Computed values

| Crystal | Symmetry | System | Functional | Result |
|---|---|---|---|---|
| HfZnGa2 | I4/mmm | (114) surface | RPBE | DFT (RPBE) adsorption energy for H* -0.16 eV |
| tetragonal Ba$_2$La$_7$As$_3$Se$_4$S$_2$ | I4/mmm | - | DFT-r2SCAN | crystallographic density D$_x$ 5.75 g/cm^3; decomposition energy (negative if stable) 40 meV/atom; E$_{coh}$ per atom 5.30 eV atom⁻¹; DOS(E$_F$) 0.35 per eV per atom |